CoCu3Al4 (P4/mmm); r²SCAN; volume: 12.5 Å³/atom
Li4YAs2 (R-3m); PBEsol; volume: 16.5 Å³/atom